{"formula": "Sr3In3SnGe2H3", "sg": "R3", "xc": "HSE06", "remark": "doubtful: it includes the strain energy of another functional's geometry", "energy of mixing from SrInGeH and SrInSnH in the P3m1 structure [meV/atom]": 2.315}